Calculated properties

At the r2SCAN level, Ti2RuCu (space group P4/mmm) shows a quadrupole coupling size (Ru) of 32.5 MHz, a highest NQR line (Ru) of 9.75 MHz, a field gradient Vzz (Cu) of -0.61 ×10²¹ V/m², a field gradient's asymmetry (Cu) of 0.00, a quadrupole coupling size (Cu) of 3.26 MHz and a highest NQR line (Cu) of 1.63 MHz.

According to r2SCAN, Zr3TiCu2 (space group P4/mmm) has a states at the Fermi level per eV per atom of its element (Zr 4d) of 1.14, a states at the Fermi level per eV per atom of its element (Ti 3d) of 1.11 and a states at the Fermi level per eV per atom of its element (Cu 3d) of 0.14.